Computed values

DFT-r2SCAN predicts that an In atom (bonded to 5 O; 3.13 Å from the defect) at interstitial H (charge -1; as H on metal; nearest metals Ga at 1.8 Å, In at 1.9 Å, Ga at 2.7 Å, Zn at 3.0 Å and In at 3.1 Å) in amorphous InGaZnO4 (remark: such values missed their lab check, which had only other elements; a learned potential made the glass; usually not the lowest form at this charge) has a quadrupole coupling C_Q of ¹¹⁵In of -187 MHz and a field-gradient asymmetry η of 0.31.